Simulation summary

Compound & Symmetry & Functional & Remark & Maximum zone-center phonon frequency (no LO-TO splitting) [cm-1] \\
\hline
BaMg₂AgAl & I4mm & DFT-PBEsol & without LO-TO splitting & 247 \\
oxygen (O) & Cmcm & optB88-vdW & without LO-TO splitting & 1492 \\